We ran r2SCAN+rVV10//rev-vdW-DF2 on (CH₃)₂NNH₂ adsorbed on Ir(111) with a precoverage of 2.9 PF₃ nm⁻² (simulation cell of 1.03 nm² in the surface plane) (remark: the same calculation in rev-vdW-DF2 missed its lab check on clean surfaces) and found that its adsorption energy E_ads (negative = bound) is -2.26 eV and its change in E_ads with respect to the pristine surface (positive = less strongly bound) is -0.07 eV.
When CH₄ on As-dimer-terminated GaAs(100)-(2×2) with an H coverage of one per dimer (adsorbed as the whole molecule, 0.78 per square nanometre) is calculated with r2SCAN+rVV10 (remark: not checked against measurements), the adsorption energy (negative if bound) is -0.16 eV.
We ran RPBE-D3//r2SCAN+rVV10 on ClF₃ on hydroxylated wurtzite ZnO(0001) (5.6 bridging OH/nm²) (adsorbed as the whole molecule, 0.92 per square nanometre) (remark: not checked against measurements; partly dissociated, with a bond stretched by over 18%; the slab has an unscreened polarization field; at best metastable, as a reacted form is lower in r2SCAN+rVV10; a bond of the surface opens) and found that its adsorption energy (negative if bound) is -1.87 eV.
We ran r2SCAN+rVV10 on CoCp2 adsorbed on Si(111), with one CH3 on each top Si atom (adsorbed as the whole molecule, 0.87 per square nanometre) (remark: not checked against measurements) and found that its adsorption energy (negative if bound) is -0.37 eV.
When SiH3CH3 adsorbed on Ni-terminated δ-Ni2Si(100) (axes b < a < c) precovered with 7.6 CH3 per nm² (1.05 nm² cell) is calculated with r2SCAN+rVV10//rev-vdW-DF2 (remark: the same calculation in rev-vdW-DF2 missed its lab check on clean surfaces), the adsorption energy E_ads (negative = bound) is -0.25 eV.
When ScI₃ adsorbed on (111)-oriented, Al/Sc-terminated Al₃Sc after prior adsorption of 8.6 CH₃ per nm² (simulation cell of 1.16 nm² in the surface plane) is calculated with rev-vdW-DF2 (remark: this method missed its lab check on clean surfaces), the adsorption energy E_ads (negative = bound) is -1.50 eV.
When the CoCl₂ adsorbate on the CoAl(110) slab with mixed Al–Co termination and a pre-existing Cl adlayer of 6.6 atoms/nm² (simulation cell of 0.91 nm² in the surface plane) is calculated with RPBE//rev-vdW-DF2 (remark: the same calculation in rev-vdW-DF2 missed its lab check on clean surfaces), the adsorption energy E_ads (negative = bound) is -0.63 eV.
When Si₂Cl₆ on Si-terminated C54 TiSi₂(111) with 8.8 preadsorbed Si atoms per nm² (simulation cell of 1.36 nm² in the surface plane) is calculated with optB88-vdW//rev-vdW-DF2 (remark: the same calculation in rev-vdW-DF2 missed its lab check on clean surfaces), the adsorption energy E_ads (negative = bound) is -0.72 eV and the change in E_ads with respect to the pristine surface (positive = less strongly bound) is -0.07 eV.
When Hf(NMe2)4 adsorbed on GaN(10-10), with one F on each top Ga and one H on each top N (adsorbed as the whole molecule, 1.01 per square nanometre) is calculated with rev-vdW-DF2//r2SCAN+rVV10 (remark: not checked against measurements; at best metastable, as a reacted form is lower in r2SCAN+rVV10), the adsorption energy (negative if bound) is -1.25 eV.
We ran rev-vdW-DF2//r2SCAN+rVV10 on dicobalt hexacarbonyl tert-butylacetylene adsorbed on Ge(100)-(2×1), with one Cl on each dimer atom (coverage 0.78 per nm², intact) (remark: not checked against measurements) and found that its adsorption energy (negative if bound) is -0.54 eV.
When NF3 adsorbed on bare β-Si3N4(0001) (coverage 0.67 per nm², intact) is calculated with ωB97M-V//r2SCAN+rVV10 (remark: not checked against measurements; the surface is metastable, as it has a lower form; at best metastable, as a reacted form is lower in r2SCAN+rVV10), the adsorption energy (negative if bound) is -0.66 eV.
We ran optB88-vdW//rev-vdW-DF2 on CH₃* on Al₃Ta(110) (Al-terminated) with 17.9 Ta per nm² pre-adsorbed (simulation cell of 1.4 nm² in the surface plane) (remark: the same calculation in rev-vdW-DF2 missed its lab check on clean surfaces) and found that its adsorption energy E_ads (negative = bound) is -3.06 eV and its change in E_ads with respect to the pristine surface (positive = less strongly bound) is -0.92 eV.
We ran optB88-vdW//rev-vdW-DF2 on AlCpCl2 adsorbed on Al/Ru-terminated RuAl(110) (remark: the same calculation in rev-vdW-DF2 missed its lab check; an adsorbate's ring lies on the surface, and has nearly left its metal) and found that its adsorption energy E_ads (negative = bound) is -3.32 eV and its formation energy w.r.t. Al(s) + CH₄(g) + HCl(g) + H₂(g) is 0.10 eV.
When the AlCl adsorbate on the RhAl(110) slab with mixed Al–Rh termination and a pre-existing P adlayer of 7.9 atoms/nm² (simulation cell of 1.01 nm² in the surface plane) is calculated with RPBE//rev-vdW-DF2 (remark: the same calculation in rev-vdW-DF2 missed its lab check on clean surfaces; the surface itself rearranges; the layer rearranges into a lower form than its reference; the search may have missed a lower arrangement of the layer), the adsorption energy E_ads (negative = bound) is -1.59 eV and the change in E_ads with respect to the pristine surface (positive = less strongly bound) is 1.08 eV.
When HI* on Cl-precovered Rh(111), 7.0 Cl nm⁻² (simulation cell of 1.01 nm² in the surface plane) is calculated with RPBE//rev-vdW-DF2 (remark: the same calculation in rev-vdW-DF2 missed its lab check on clean surfaces; an adsorbed state may be short-lived), the adsorption energy E_ads (negative = bound) is 0.51 eV and the change in E_ads with respect to the pristine surface (positive = less strongly bound) is 0.66 eV.
When AlEt3 adsorbed on α-cristobalite SiO2(101) with 4.9 F per nm² (adsorbed as the whole molecule, 0.61 per square nanometre) is calculated with HSE06-D3//r2SCAN+rVV10 (remark: not checked against measurements; counts from the monomer, though the vapour can be largely dimers), the adsorption energy (negative if bound) is -0.71 eV.
We ran RPBE//rev-vdW-DF2 on CH3 adsorbed on Ru(0001) precovered with 2.9 CH2CHCH2 per nm² (1.02 nm² cell) (remark: the same calculation in rev-vdW-DF2 missed its lab check on clean surfaces) and found that its adsorption energy E_ads (negative = bound) is -1.39 eV and its change in E_ads with respect to the pristine surface (positive = less strongly bound) is 0.39 eV.
When Ni(acac)2 adsorbed on Ni/Si-terminated NiSi(111) precovered with 3.9 I per nm² (1.54 nm² cell, acac: acetylacetonate) is calculated with r2SCAN+rVV10//rev-vdW-DF2 (remark: the same calculation in rev-vdW-DF2 missed its lab check on clean surfaces), the adsorption energy E_ads (negative = bound) is -2.34 eV.
We ran RPBE//rev-vdW-DF2 on the Al(CH₃)₃ adsorbate on the IrAl(110) slab with mixed Al–Ir termination and a pre-existing F adlayer of 9.8 atoms/nm² (simulation cell of 1.02 nm² in the surface plane) (remark: the same calculation in rev-vdW-DF2 missed its lab check on clean surfaces; the surface itself rearranges; the layer rearranges into a higher form than its reference, and a lower one may exist; an adsorbed state may be short-lived; it may split as it lands; the layer has a lower arrangement that the search missed; the search may have missed a lower arrangement of the layer; may include a further rebuilding of the surface) and found that its adsorption energy E_ads (negative = bound) is -0.92 eV.
When XeF2 adsorbed on bare β-Ga2O3(010) (coverage 0.73 per nm², intact) is calculated with ωB97M-V//r2SCAN+rVV10 (remark: not checked against measurements; the surface is metastable, as it has a lower form; at best metastable, as a reacted form is lower in r2SCAN+rVV10), the adsorption energy (negative if bound) is -1.22 eV.
We ran RPBE-D3//r2SCAN+rVV10 on XeF₂ on non-crystalline HfO₂ with 6.7 F per nm² (adsorbed as the whole molecule, 0.84 per square nanometre) (remark: not checked against measurements; one small patch, and a learned potential made the glass; the surface is metastable, as it has a lower form; at best metastable, as a reacted form is lower in r2SCAN+rVV10) and found that its adsorption energy (negative if bound) is -0.76 eV.
When adsorption structure of BCl₃ on bare, non-hydroxylated m-ZrO₂(001) (adsorbed as the whole molecule, 0.93 per square nanometre) is calculated with ωB97M-V//r2SCAN+rVV10 (remark: not checked against measurements; the surface is metastable, as it has a lower form; at best metastable, as a reacted form is lower in r2SCAN+rVV10; a bond of the surface opens), the adsorption energy (negative if bound) is -3.20 eV.
We ran rev-vdW-DF2//r2SCAN+rVV10 on Ru(EtCp)2 adsorbed on amorphous Al2O3 with 7.2 F per nm² (coverage 0.45 per nm², intact) (remark: not checked against measurements; one small patch, and a learned potential made the glass; the surface is metastable, as it has a lower form) and found that its adsorption energy (negative if bound) is -1.15 eV.
When Cl(ads) on Mo₃Si(110) (Si termination, N precoverage 11.8 nm⁻²) (simulation cell of 1.35 nm² in the surface plane) is calculated with optB88-vdW//rev-vdW-DF2 (remark: the same calculation in rev-vdW-DF2 missed its lab check on clean surfaces; the surface itself rearranges; the layer rearranges into a higher form than its reference, and a lower one may exist; the layer has a lower arrangement that the search missed; may include a further rebuilding of the surface), the adsorption energy E_ads (negative = bound) is -4.46 eV and the change in E_ads with respect to the pristine surface (positive = less strongly bound) is -1.15 eV.
When GeH4 adsorbed on a free monolayer of WS2 (coverage 0.72 per nm², intact) is calculated with r2SCAN+rVV10 (remark: not checked against measurements), the adsorption energy (negative if bound) is -0.18 eV.
We ran r2SCAN+rVV10//rev-vdW-DF2 on Al(CH3)Cl2 adsorbed on Al/Cu-terminated η2-CuAl(001) (axes b < c < a) (remark: the same calculation in rev-vdW-DF2 missed its lab check) and found that its adsorption energy E_ads (negative = bound) is -2.23 eV and its formation energy w.r.t. Al(s) + CH₄(g) + HCl(g) + H₂(g) is -3.78 eV.
When CH₃Br adsorbed on the W (110) facet is calculated with r2SCAN+rVV10//rev-vdW-DF2 (remark: the same calculation in rev-vdW-DF2 missed its lab check), the adsorption energy E_ads (negative = bound) is -1.00 eV and the ΔEf (vs. CH₄(g), HBr(g), H₂(g)) is -0.16 eV.
When PtF₆* on Si-terminated PtSi(011) (b < a < c) at a preadsorbed I coverage of 5.7 nm⁻² (simulation cell of 1.58 nm² in the surface plane) is calculated with RPBE//rev-vdW-DF2 (remark: the same calculation in rev-vdW-DF2 missed its lab check on clean surfaces; the surface itself rearranges; includes a transfer of charge that depends on the cell, and is probably overstated; an adsorbed state may be short-lived; only a state on top of the layer, and a chemisorbed one may have been missed), the adsorption energy E_ads (negative = bound) is -1.46 eV.
We ran rev-vdW-DF2 on CH₃ on the Si-terminated tetragonal WSi₂(112) surface at an initial F coverage of 16.9 atoms/nm² (simulation cell of 1.24 nm² in the surface plane) (remark: this method missed its lab check on clean surfaces; the surface itself rearranges; the layer has a lower arrangement that the search missed; may include a further rebuilding of the surface) and found that its adsorption energy E_ads (negative = bound) is -2.09 eV.
When C6H5NH2 adsorbed on bare Au(111) (adsorbed as the whole molecule, 0.86 per square nanometre) is calculated with rev-vdW-DF2 (remark: the same calculation in r2SCAN+rVV10 missed its lab check; the real surface's reconstruction is left out), the adsorption energy (negative if bound) is -0.94 eV.
We ran rev-vdW-DF2//r2SCAN+rVV10 on SiH2(NHtBu)2 adsorbed on chlorinated rutile TiO2(110), with 2.6 terminal Cl and 2.6 bridging Cl per nm² (adsorbed as the whole molecule, 0.44 per square nanometre) (remark: not checked against measurements; depends on the slab's thickness; at best metastable, as a reacted form is lower in r2SCAN+rVV10; a bond of the surface opens) and found that its adsorption energy (negative if bound) is -1.18 eV.
We ran RPBE-D3//r2SCAN+rVV10 on HNMe2 adsorbed on zinc-blende ZnS(110), with one H2S for each top Zn, a third of them split into SH and H (adsorbed as the whole molecule, 0.82 per square nanometre) (remark: not checked against measurements; the surface is metastable, as it has a lower form; at best metastable, as a reacted form is lower in r2SCAN+rVV10) and found that its adsorption energy (negative if bound) is -0.42 eV.